Computed values

compound	case	method	remark	d(O–Si) [Å]	substrate–adsorbate bond distance d(O–V) [Å]
α-cristobalite SiO2(101) slab with single (Q3) silanols at a coverage of 4.9 nm⁻²	surface O atom (bonded to Si, and to V of the adsorbate; 0.3 Å below the adsorbate-free surface's top heavy atom) beside the adsorbed product of the step O-VCl3* + NH3 → O-VCl2(NH2)* + HCl (earlier: VCl4 binds at O-H and loses Cl as HCl), adsorption density 0.61 nm⁻²	r2SCAN+rVV10	the product may have lower forms	1.63	1.76